| formula | space group | case | measured | theory | remark | workfunction [eV] |
|---|---|---|---|---|---|---|
| GeSSe | - | gallium-for-germanium substitution (next to 2 S and 4 Se) in a sheet, on 1 of 16 sublattice sites | - | DFT-PBE | - | 5.80 |
| hcp Pb (0001) | - | 11.7 Å thin film | Pb (Fm-3m): work function 4.2 eV | DFT-r2SCAN | - | 3.83 |
| SiC (11-20) | R-3m | 4.6 Å thin film | SiC (phase not stated): work function 3.5 eV (thermionic emission) | DFT-PBE | - | 4.36 |
| Hf2ZrC3 (10-10) | P-3m1 | 5.7 Å thin film | - | DFT-PBEsol | - | 4.10 |
| TiHfCN (110) | P4/mmm | 4.4 Å thin film | - | WC | - | 2.93 |
| HfTiGeSi3 | C2 | (100) surface, 4.3 Å film | - | DFT-PBEsol | - | 4.28 |
| TiS | - | (11-20)-oriented film, t ≈ 8 Å, outermost S atoms replaced with O | - | DFT-PBE | - | 3.01 |
| CoNiCu (010) | Imm2 | 8.8 Å thin film | - | DFT-PBEsol | - | 4.93 |
| NbPt2Al3 (110) | Pmc21 | 11.2 Å thin film | - | DFT-r2SCAN | - | 4.53 |
| ordered In0.2Ga0.8Sb (11-20) | R3m | 6.6 Å thin film | - | DFT-PBEsol | doubtful | 4.60 |
| PtTe | R-3m | sheet, 2 layers | - | rev-vdW-DF2 | - | 4.79 |
| WSiGe | Cmmm | (010) surface, 4.0 Å film | - | DFT-PBE | - | 4.50 |
| L12 ScIr3 (111) | Pm-3m | 6.7 Å thin film | - | DFT-PBE | - | 4.28 |
| ZrTaC2 (10-10) | R-3m | 5.6 Å thin film | - | DFT-PBEsol | - | 4.12 |
| HfCoNiSi2 (100) | I-4m2 | 5.5 Å thin film | - | DFT-r2SCAN | doubtful: the cell's symmetry or starting geometry may have kept it from a lower structure | 4.63 |
| Fe4Co | C2/m | (100) surface, 6.9 Å film | - | DFT-r2SCAN | doubtful | 4.55 |
| In2Ga3N2As3 (100) | Imm2 | 3.9 Å thin film | - | DFT-PBE | - | 4.49 |
| TiNiCu (110) | I4mm | 6.6 Å thin film | - | DFT-PBEsol | - | 4.55 |
| C49 TiSi2 | Cmcm | (100) surface, 7.1 Å film | TiSi2 (Fddd): work function 3.95 eV | DFT (LDA) | - | 4.46 |
| karelianite (V2O3) | - | (0001) facet, 4.7 Å thin film | V2O3 (R-3c): work function 4.9 eV (average for clean surface) | DFT-PBEsol | - | 3.25 |
| FePdSi4 (11-20) | R-3m | 3.8 Å thin film | - | DFT-PBEsol | - | 4.77 |
| Co3Al8 (100) | C2/m | 12.1 Å thin film | - | DFT-r2SCAN | - | 4.10 |
| γ-MoC (11-20) | - | 8.7 Å thin film | MoC (phase not stated): work function 3.8 eV | DFT-r2SCAN | - | 4.28 |
| CrB-type CaSi (001) | Cmcm | 7.7 Å thin film | - | DFT-PBEsol | - | 3.49 |
| LiAg | - | (110)-oriented film, approximately 11 Å thick | - | DFT-PBEsol | - | 3.60 |
| SrAg4Sb2 (10-10) | R-3m | 5.4 Å thin film | - | DFT-r2SCAN | - | 4.03 |
| ZrTiN2 | Pmmn | (010) surface, 8.8 Å film | - | DFT-r2SCAN | - | 2.25 |
| ZrGa3 (100) | I4/mmm | 7.8 Å thin film | - | DFT-PBE | - | 4.16 |
| D019 Mg3Sn (0001) | - | 10.4 Å thin film | - | DFT-PBE | - | 3.32 |
| PdNiSi2 (010) | Pmc21 | 5.8 Å thin film | - | DFT (LDA) | - | 4.46 |
| Pt2GeSi | Pmn21 | (100) surface, 3.6 Å film | - | DFT-PBE | - | 4.87 |
| FePd (11-20) | R-3m | 8.0 Å thin film | - | DFT-PBEsol | - | 4.55 |